First-principles data

[DFT (r2SCAN)] ZnIn2Ga2 [R-3m]: volume per atom = 21.1 A^3/atom